First-principles data

Compound & Space group & Functional & Result \\
\hline
Mn2GeS4 & Pnma & r2SCAN & hole mass (along b) 0.46 m_e; hole mass (along c) 1.6 m_e \\
corundum-type Nb2Mg4O9 & - & r2SCAN & hole mass (in the ab plane) 2.6 m_e; hole mass (along c) 7.6 m_e \\
orthorhombic Cu8GeS6 & - & r2SCAN & hole mass (along c) 1.3 m_e; hole mass (along b) 1.7 m_e; hole mass (along a) 2.9 m_e \\
SnRb2O3 & Cmcm, No. 63 & r2SCAN & hole mass (along c) 2.8 m_e; hole mass (along b) 3.1 m_e \\
FrKI2 & R-3m & r2SCAN+rVV10 & hole mass (in the ab plane) 2.7 m_e; hole mass (along c) 2.5 m_e \\
CuGdSrTeSe2 & Cmcm, No. 63 & r2SCAN+rVV10 & hole mass (along a) 0.25 m_e; hole mass (along c) 1.1 m_e; hole mass (along b) 11 m_e \\
Rb2PbBe2F8 & R-3m & r2SCAN & hole mass (in the ab plane) 4.2 m_e; hole mass (along c) 29 m_e \\
Y2GeRuO8 & C2, No. 5 & r2SCAN & hole mass (at 7° from the normal to the ab plane) 2.5 m_e; hole mass (along b) 12 m_e; hole mass (at 7° from a) 14 m_e \\
La8Ga2Ti2O19 & Pm & r2SCAN & hole mass (along b) 5.4 m_e; hole mass (along c) 24 m_e \\
Mg2AgK3F9 & C2/m, No. 12 & r2SCAN & hole mass (along b) 2.5 m_e \\
Sn2PtNiZr2 & Pm, No. 6 & r2SCAN & hole mass (along b) 0.75 m_e; hole mass (at 2° from a) 0.97 m_e; hole mass (at 2° from the normal to the ab plane) 4.0 m_e \\
CuBi2KS4 & Cmc21, No. 36 & r2SCAN & hole mass (along a) 0.46 m_e; hole mass (along c) 7.2 m_e \\